r2SCAN+rVV10 predicts that a Zn-for-Mg substitution in cubic MgTiFe4 (space group F-43m) (sublattice concentration 1/4) (remark: doubtful) has an electronic DOS in a window of about ±0.4 eV centered on the Fermi energy of 0.779 states/eV per atom, a spin polarisation near the Fermi level of -46.93 %, a cell spin magnetic moment of 30.23 μ_B and a max. atomic spin moment ms of 2.517 μ_B.